Calculated properties

MgMnRuGa [F-43m, No. 216]; r2SCAN; reflectivity for light of wavelength 450 nm 55 %; reflectivity for light of wavelength 550 nm 56 %; reflectivity for light of wavelength 633 nm 54 %; reflectivity for light of wavelength 650 nm 53 %
Ca2Pt9Al16 [Immm, No. 71]; r2SCAN; reflectivity for light of wavelength 450 nm 43 %; reflectivity for light of wavelength 550 nm 51 %; reflectivity for light of wavelength 633 nm 62 %; reflectivity for light of wavelength 650 nm 64 %
PdGe [P63/mmc]; r2SCAN; reflectivity for light of wavelength 450 nm 58 %; reflectivity for light of wavelength 550 nm 60 %; reflectivity for light of wavelength 633 nm 60 %; reflectivity for light of wavelength 650 nm 61 %
YbZn2Sb2 [P-3m1]; r2SCAN+rVV10; reflectivity for light of wavelength 450 nm 47 %; reflectivity for light of wavelength 550 nm 43 %; reflectivity for light of wavelength 633 nm 39 %; reflectivity for light of wavelength 650 nm 39 %
MgIr6P4 [P-6m2, No. 187]; r2SCAN; reflectivity for light of wavelength 450 nm 45 %; reflectivity for light of wavelength 550 nm 48 %; reflectivity for light of wavelength 633 nm 42 %; reflectivity for light of wavelength 650 nm 41 %
V3SiN [Cmcm, No. 63]; r2SCAN; reflectivity for light of wavelength 450 nm 52 %; reflectivity for light of wavelength 550 nm 59 %; reflectivity for light of wavelength 633 nm 64 %; reflectivity for light of wavelength 650 nm 64 %
YAg2In [P63/mmc, No. 194]; r2SCAN; reflectivity for light of wavelength 450 nm 45 %; reflectivity for light of wavelength 550 nm 48 %; reflectivity for light of wavelength 633 nm 44 %; reflectivity for light of wavelength 650 nm 43 %
Ba3Pt2Ga2 [Immm, No. 71]; r2SCAN; reflectivity for light of wavelength 450 nm 45 %; reflectivity for light of wavelength 550 nm 46 %; reflectivity for light of wavelength 633 nm 50 %; reflectivity for light of wavelength 650 nm 51 %
Sc6Ag5 [Immm]; r2SCAN; reflectivity for light of wavelength 450 nm 41 %; reflectivity for light of wavelength 550 nm 37 %; reflectivity for light of wavelength 633 nm 48 %; reflectivity for light of wavelength 650 nm 50 %
ScTiRh4Al2 [P4/mmm, No. 123]; r2SCAN; reflectivity for light of wavelength 450 nm 42 %; reflectivity for light of wavelength 550 nm 45 %; reflectivity for light of wavelength 633 nm 53 %; reflectivity for light of wavelength 650 nm 53 %
Ni5Pd4 [I4/mmm, No. 139]; r2SCAN; reflectivity for light of wavelength 450 nm 61 %; reflectivity for light of wavelength 550 nm 71 %; reflectivity for light of wavelength 633 nm 73 %; reflectivity for light of wavelength 650 nm 74 %
La3Au2In9 [Immm, No. 71]; r2SCAN; reflectivity for light of wavelength 450 nm 59 %; reflectivity for light of wavelength 550 nm 60 %; reflectivity for light of wavelength 633 nm 61 %; reflectivity for light of wavelength 650 nm 61 %
Hf2AlB6 [P6/mmm, No. 191]; r2SCAN; reflectivity for light of wavelength 450 nm 42 %; reflectivity for light of wavelength 550 nm 47 %; reflectivity for light of wavelength 633 nm 49 %; reflectivity for light of wavelength 650 nm 49 %
WNi2Pt6 [C2/m]; r2SCAN; reflectivity for light of wavelength 450 nm 67 %; reflectivity for light of wavelength 550 nm 69 %; reflectivity for light of wavelength 633 nm 69 %; reflectivity for light of wavelength 650 nm 69 %
Ni8In2P [P4/mmm, No. 123]; r2SCAN; reflectivity for light of wavelength 450 nm 50 %; reflectivity for light of wavelength 550 nm 60 %; reflectivity for light of wavelength 633 nm 64 %; reflectivity for light of wavelength 650 nm 65 %
Sc6Sb2As3Te [C2/m]; r2SCAN; reflectivity for light of wavelength 450 nm 42 %; reflectivity for light of wavelength 550 nm 38 %; reflectivity for light of wavelength 633 nm 39 %; reflectivity for light of wavelength 650 nm 40 %
CaMgRh [Imma]; r2SCAN; reflectivity for light of wavelength 450 nm 50 %; reflectivity for light of wavelength 550 nm 52 %; reflectivity for light of wavelength 633 nm 54 %; reflectivity for light of wavelength 650 nm 54 %
Hf2CuGe2 [C2/m]; r2SCAN; reflectivity for light of wavelength 450 nm 46 %; reflectivity for light of wavelength 550 nm 49 %; reflectivity for light of wavelength 633 nm 48 %; reflectivity for light of wavelength 650 nm 49 %
SrCaZn2In2 [P-3m1, No. 164]; r2SCAN; reflectivity for light of wavelength 450 nm 45 %; reflectivity for light of wavelength 550 nm 63 %; reflectivity for light of wavelength 633 nm 64 %; reflectivity for light of wavelength 650 nm 64 %
Y7Sn3C2 [I4/mmm, No. 139]; r2SCAN; reflectivity for light of wavelength 450 nm 41 %; reflectivity for light of wavelength 550 nm 45 %; reflectivity for light of wavelength 633 nm 46 %; reflectivity for light of wavelength 650 nm 46 %
Ti2NiAl3 [P63/mmc, No. 194]; r2SCAN; reflectivity for light of wavelength 450 nm 49 %; reflectivity for light of wavelength 550 nm 54 %; reflectivity for light of wavelength 633 nm 56 %; reflectivity for light of wavelength 650 nm 57 %
Zr4C2SbTe [P-6m2, No. 187]; r2SCAN; reflectivity for light of wavelength 450 nm 39 %; reflectivity for light of wavelength 550 nm 43 %; reflectivity for light of wavelength 633 nm 53 %; reflectivity for light of wavelength 650 nm 54 %
NiCuGa [Cm]; r2SCAN; reflectivity for light of wavelength 450 nm 46 %; reflectivity for light of wavelength 550 nm 45 %; reflectivity for light of wavelength 633 nm 54 %; reflectivity for light of wavelength 650 nm 56 %
Fe3Al4 [I4/mmm, No. 139]; r2SCAN; reflectivity for light of wavelength 450 nm 51 %; reflectivity for light of wavelength 550 nm 49 %; reflectivity for light of wavelength 633 nm 51 %; reflectivity for light of wavelength 650 nm 51 %
Ni9Al3C [P4/mmm, No. 123]; r2SCAN; reflectivity for light of wavelength 450 nm 51 %; reflectivity for light of wavelength 550 nm 55 %; reflectivity for light of wavelength 633 nm 62 %; reflectivity for light of wavelength 650 nm 63 %
Zr3RhCu2 [Cmmm, No. 65]; r2SCAN; reflectivity for light of wavelength 450 nm 37 %; reflectivity for light of wavelength 550 nm 55 %; reflectivity for light of wavelength 633 nm 63 %; reflectivity for light of wavelength 650 nm 64 %
Y3Mg2Ir3Zn [Amm2, No. 38]; r2SCAN; reflectivity for light of wavelength 450 nm 57 %; reflectivity for light of wavelength 550 nm 56 %; reflectivity for light of wavelength 633 nm 59 %; reflectivity for light of wavelength 650 nm 59 %
ScPd3Pt [C2/m, No. 12]; r2SCAN; reflectivity for light of wavelength 450 nm 55 %; reflectivity for light of wavelength 550 nm 55 %; reflectivity for light of wavelength 633 nm 56 %; reflectivity for light of wavelength 650 nm 56 %
SrAg9Zn3 [C2/m, No. 12]; r2SCAN; reflectivity for light of wavelength 450 nm 76 %; reflectivity for light of wavelength 550 nm 82 %; reflectivity for light of wavelength 633 nm 82 %; reflectivity for light of wavelength 650 nm 82 %
Ca2PdIn [R3m, No. 160]; r2SCAN+rVV10; reflectivity for light of wavelength 450 nm 40 %; reflectivity for light of wavelength 550 nm 45 %; reflectivity for light of wavelength 633 nm 54 %; reflectivity for light of wavelength 650 nm 56 %
La2Ni4Sn3Sb [P-4m2]; r2SCAN; reflectivity for light of wavelength 450 nm 38 %; reflectivity for light of wavelength 550 nm 45 %; reflectivity for light of wavelength 633 nm 49 %; reflectivity for light of wavelength 650 nm 49 %
La3Ni2Ga4 [C2/m]; r2SCAN; reflectivity for light of wavelength 450 nm 51 %; reflectivity for light of wavelength 550 nm 53 %; reflectivity for light of wavelength 633 nm 55 %; reflectivity for light of wavelength 650 nm 55 %